DFT results

When tetragonal Hf3Ti3Fe4Ni2 (space group I4/mmm) is calculated with r2SCAN+rVV10, the density of states N(E) averaged over approximately EF ± 0.4 eV is 0.759 states/eV per atom and the enthalpy of mixing ΔH_mix from the P4/mmm end members Hf3Fe2Ni and Ti3Fe2Ni is 30.46 meV per atom.
We ran r2SCAN meta-GGA on orthorhombic Ti2MoNi (space group Cmmm) and found that its density of states N(E) averaged over approximately EF ± 0.4 eV is 0.875 states/eV per atom.
When tetragonal Sc3ZnAl2 (space group P4/mmm) is calculated with DFT (PBEsol), the density of states N(E) averaged over approximately EF ± 0.4 eV is 0.580 states/eV per atom.
We ran DFT (PBEsol) on Hf3Pt2 (space group C2/m) and found that its density of states N(E) averaged over approximately EF ± 0.4 eV is 0.982 states/eV per atom.
When Ag2PbSeTe2 (space group Cmc21) is calculated with DFT (PBEsol), the density of states N(E) averaged over approximately EF ± 0.4 eV is 0.597 states/eV per atom, the Voigt–Reuss–Hill shear modulus is 5.58 GPa, the isotropic Young's modulus in the Voigt–Reuss–Hill (VRH) scheme is 16.06 GPa, the Poisson's ratio νH in the Hill approximation is 0.440, the isotropic aggregate VP is 2.800 km/s and the polycrystalline shear wave velocity is 0.917 km/s.
When orthorhombic Cu3AsSe2S2 (space group Cmm2) is calculated with WC, the density of states N(E) averaged over approximately EF ± 0.4 eV is 0.451 states/eV per atom.
We ran WC on monoclinic NiFe (space group C2/m) and found that its density of states N(E) averaged over approximately EF ± 0.4 eV is 0.846 states/eV per atom, its spin polarisation near the Fermi level is -17.15 % and its highest spin moment of any atom is 2.518 μ_B. Measurements on Fe0.5Ni0.5 (alloy, Fm-3m) find an ordered moment of 2.54 μB (single crystal, for Fe, 300 K, disordered, neutron scattering).
We ran r2SCAN meta-GGA on triclinic CuNb2S6 (space group P-1) and found that its density of states N(E) averaged over approximately EF ± 0.4 eV is 0.274 states/eV per atom and its maximum phonon frequency at Γ (simulation cell) is 427.2 cm^-1.
We ran rVV10 on monoclinic Fe6Co4NiPd (space group C2/m) and found that its density of states N(E) averaged over approximately EF ± 0.4 eV is 0.990 states/eV per atom, its spin polarisation near the Fermi level is -60.70 % and its highest spin moment of any atom is 2.699 μ_B.
We ran DFT-LDA on tetragonal Ba6InGaO10 (space group I-42m) (under biaxial strain of +3% in the (001) plane, other dimensions fixed) and found that its density of states N(E) averaged over approximately EF ± 0.4 eV is 1.145 states/eV per atom.
When Y6AlGaN2 (space group Fm-3m) is calculated with MS-B86bl, the density of states N(E) averaged over approximately EF ± 0.4 eV is 0.386 states/eV per atom.
When monoclinic VRh (space group P2/m) is calculated with DFT-LDA, the density of states N(E) averaged over approximately EF ± 0.4 eV is 0.843 states/eV per atom.